Calculations on W on the Hf site (W_{Hf}) in tetragonal SrHfO3 (I4/mcm, #140) (1 of 6 replaced) with r²SCAN+D3(BJ)-ATM yield an energy of substitution of 5.86 eV.
With HSE06 hybrid DFT, we obtain for Bi substituting for Co in RbCoCl3 (P63/mmc) (1 in 6) (remark: doubtful: it includes the strain energy of another functional's geometry) an energy of substitution of 2.26 eV.
Calculations on a Pb substitutional (Pb_{Sn}) in alpha-Sn (1 of 32 replaced) with HSE06 hybrid DFT yield an energy of substitution of 0.34 eV.
With optB88-vdW, we obtain for Pb on the In site (Pb_{In}) in cubic In1 La7 (Fm-3m, #225) (1 of 4 replaced) (remark: doubtful: it includes the strain energy of another functional's geometry) an energy of substitution of -0.16 eV.